{"compound": "α-cristobalite SiO₂(101) slab terminated by 4.9 single Si–OH groups per nm² of surface", "system": "etch step (*CH2)(*O)2SiF + H(g) → (*CH2)(*O)SiHF + *O• (H• breaking the Si-O back bond, from the Si side; CH2 in place of one of the site's O neighbours), 1.63 nm² cell", "method": "HSE06-D3(BJ)//r2SCAN+rVV10 with a CCSD(T) cluster correction", "remark": "this method missed its lab check on barriers; a lower path may exist; semilocal DFT tends to lower or remove radicals' barriers; the saddle may be that of another motion", "activation barrier (from the adsorbed state) [eV]": 2.24, "transition-state energy (relative to the separated reactants) [eV]": 2.22, "reverse barrier [eV]": 0.04, "overall barrier (largest rise from any state to a later one) [eV]": 2.24}